{"compound": "ordered LiMg0.5Zn0.5H3", "space_group": "R3", "method": "HISS", "bulk modulus K [GPa]": 47}
{"compound": "CaLa2AlO", "space_group": "P4/mmm", "method": "HSE06", "bulk modulus K [GPa]": 66}
{"compound": "PdNiB2", "space_group": "Pmn2_1", "method": "PBEsol", "bulk modulus K [GPa]": 255}
{"compound": "ZrSeS4", "space_group": "P2/m", "method": "HSE06+D3(BJ)", "bulk modulus K [GPa]": 44}
{"compound": "Ta4Ni3", "space_group": "P6/mmm", "method": "PBEsol", "bulk modulus K [GPa]": 229}
{"compound": "IrAgCuGa", "space_group": "F-43m", "method": "PBEsol", "bulk modulus K [GPa]": 189}
{"compound": "ordered Ge0.5SiSn0.5C", "space_group": "I-4m2", "method": "PBEsol", "bulk modulus K [GPa]": 126}
{"compound": "CaVPt2Sn", "space_group": "I-4m2", "method": "PBEsol", "bulk modulus K [GPa]": 127}
{"compound": "MgGeAsP", "space_group": "I2_12_12_1", "method": "MACE-MPA-0 (machine-learned potential)", "bulk modulus K [GPa]": 64}
{"compound": "Au2Ni3AgIn2", "space_group": "C222", "method": "SevenNet-0 (machine-learned potential)", "bulk modulus K [GPa]": 126}
{"compound": "Zn2InAl2", "space_group": "I4/mmm", "method": "PET-MAD-S 1.6 (machine-learned potential)", "bulk modulus K [GPa]": 63}
{"compound": "Ti3Co6NiPt2", "space_group": "C2/m", "method": "MACE-MPA-0 (machine-learned potential)", "bulk modulus K [GPa]": 213}
{"compound": "Ta4Au", "space_group": "Fmmm", "method": "PBEsol", "bulk modulus K [GPa]": 208}
{"compound": "ordered Ba2Al0.5Ga0.5Te4", "space_group": "Pm", "method": "PET-OMat-S (machine-learned potential)", "bulk modulus K [GPa]": 24}
{"compound": "CaMg2In2N4", "space_group": "Cm", "method": "PET-MAD-S 1.6 (machine-learned potential)", "bulk modulus K [GPa]": 102}
{"compound": "HfGe3Si2N8", "space_group": "R3m", "method": "PBEsol", "bulk modulus K [GPa]": 243}
{"compound": "ZnGeSe2", "space_group": "R3m", "method": "rev-vdW-DF2", "bulk modulus K [GPa]": 46}
{"compound": "YIr4In", "space_group": "F-43m", "method": "PET-OMat-S (machine-learned potential)", "bulk modulus K [GPa]": 200}
{"compound": "LuInB2O6", "space_group": "R-3", "method": "PBEsol", "bulk modulus K [GPa]": 160}
{"compound": "Ag2CdSiTe4", "space_group": "I-42m", "method": "PET-MAD-S 1.6+D3(BJ) (machine-learned potential)", "bulk modulus K [GPa]": 47}
{"compound": "ordered RbSe0.75S0.25", "space_group": "P3m1", "method": "LDA", "bulk modulus K [GPa]": 18}
{"compound": "NaAgC2", "space_group": "P4/mmm", "method": "vdW-DF2", "bulk modulus K [GPa]": 36}
{"compound": "ordered Ca0.5Sr0.5SbAs", "space_group": "Pm", "method": "PBEsol", "bulk modulus K [GPa]": 40}
{"compound": "wolframite-type scandium orthotantalate", "method": "PET-OMAD-S (machine-learned potential)", "bulk modulus K [GPa]": 176}
{"compound": "GaVO4 (gallium orthovanadate)", "space_group": "I-4", "method": "MACE-MPA-0+D3(BJ) (machine-learned potential)", "bulk modulus K [GPa]": 12}
{"compound": "Zr6PtBiSb", "space_group": "P-6", "method": "PBEsol", "bulk modulus K [GPa]": 124}
{"compound": "BeZnPb2N4", "space_group": "I-4", "method": "PET-MAD-S 1.6+D3(BJ) (machine-learned potential)", "bulk modulus K [GPa]": 138}
{"compound": "Ta3Cr5", "space_group": "P4/mmm", "method": "PET-OMat-S (machine-learned potential)", "bulk modulus K [GPa]": 217}
{"compound": "AgIn4AlSe8", "space_group": "P-42m", "method": "PET-OMAD-S (machine-learned potential)", "bulk modulus K [GPa]": 28}
{"compound": "Ge4SSeTe2", "space_group": "R3m", "method": "PBEsol", "bulk modulus K [GPa]": 47}
{"compound": "Zn4Hf4Bi3Sb", "space_group": "I4mm", "method": "PET-OMAD-S (machine-learned potential)", "bulk modulus K [GPa]": 78}
{"compound": "V2WB6", "space_group": "R-3m", "method": "HSE06", "bulk modulus K [GPa]": 328}